Calculated properties

Crystal; Symmetry; Theory; Remark; Energy of mixing from In2GaAlP4 and In2GaAlSb4 in the I-4 structure [meV/atom]
In2GaAlSbP3; P1; PBEsol+D3(BJ); doubtful: it includes the strain energy of another functional's geometry; 28.32